With DFT-PBE, we obtain for monoclinic Ni8Ge3Si5 (space group Pm, #6) ((001) in-plane biaxial strain of -2.25%) a near-Fermi-level density of states (DOS, window half-width ≈ 0.4 eV) of 0.302 states/eV per atom.
Calculations on monoclinic Zr4GeAs7 (space group Pm, #6) (constrained to the Zr4GeSb7 lattice) with DFT (LDA) yield a near-Fermi-level density of states (DOS, window half-width ≈ 0.4 eV) of 0.336 states/eV per atom.
With DFT-PBE, we obtain for orthorhombic MoCr3O8 (space group Cmmm, #65) (at p = 6 GPa) a near-Fermi-level density of states (DOS, window half-width ≈ 0.4 eV) of 0.348 states/eV per atom, a spin polarization near the Fermi level of 80.94 % and a max. atomic spin moment ms of 2.055 μ_B.
With PW91, we obtain for cubic InWO3 (space group Pm-3m, #221) (starting from the Pm-3m structure) (remark: doubtful) a near-Fermi-level density of states (DOS, window half-width ≈ 0.4 eV) of 0.254 states/eV per atom.
With PBE+D3(BJ), we obtain for orthorhombic MoReS4 (space group Pmma, #51) (uniaxial [010] strain of +3%) (remark: doubtful) a near-Fermi-level density of states (DOS, window half-width ≈ 0.4 eV) of 0.460 states/eV per atom.
With DFT-PBEsol, we obtain for hexagonal ZrMn6Al3As3 (space group P-6m2, #187) (+4.5% (0001) biaxial strain, out-of-plane dimension fixed) a near-Fermi-level density of states (DOS, window half-width ≈ 0.4 eV) of 0.583 states/eV per atom, a spin polarization near the Fermi level of -6.70 %, a max. atomic spin moment ms of 2.163 μ_B, an energy relative to the unstrained structure of 59.01 meV/atom and an average in-plane stress (tensile positive) of 13.79 GPa.
Calculations on IrPtCu9Al (space group Imm2) (-4.5% biaxial strain in the (001) plane) with DFT (LDA) yield a near-Fermi-level density of states (DOS, window half-width ≈ 0.4 eV) of 0.390 states/eV per atom, an energy relative to the unstrained structure of 27.58 meV/atom and an average in-plane stress (tensile positive) of -9.685 GPa.
Calculations on monoclinic ZrPdNi2Si4 (space group Pm, #6) with DFT (LDA) yield a near-Fermi-level density of states (DOS, window half-width ≈ 0.4 eV) of 0.424 states/eV per atom.
Calculations on Ti2Ta3Nb3C4 (space group P3m1) (-1% uniaxial strain along [0001]) with DFT-r2SCAN yield a near-Fermi-level density of states (DOS, window half-width ≈ 0.4 eV) of 0.505 states/eV per atom, an energy relative to the unstrained structure of 1.718 meV/atom and an axial stress under uniaxial loading (tensile positive) of -4.158 GPa.
Calculations on rhombohedral B4Si (space group R-3m, #166) with r²SCAN+SOC yield a near-Fermi-level density of states (DOS, window half-width ≈ 0.4 eV) of 0.060 states/eV per atom.
With DFT (LDA), we obtain for NbAl5 (space group P-3m1) a near-Fermi-level density of states (DOS, window half-width ≈ 0.4 eV) of 0.472 states/eV per atom.
Calculations on monoclinic Pb3C2Ge (space group P21, #4) with DFT-r2SCAN yield a near-Fermi-level density of states (DOS, window half-width ≈ 0.4 eV) of 0.198 states/eV per atom.